Calculated properties

Calculations on an In atom (bonded to 6 O; 3.93 Å from the defect) at an O vacancy (charge 0; the missing O was bonded to 1 In and 3 Zn; nearest metals In at 1.5 Å, Zn at 2.0 Å, Zn at 2.1 Å, Zn at 2.2 Å and Ga at 3.9 Å) in amorphous InGaZnO4 with LAK on r2SCAN geometries (remark: such values missed their lab check, which had only other elements; a learned potential made the glass) yield a ¹¹⁵In NMR quadrupolar coupling parameter C_Q of -112 MHz.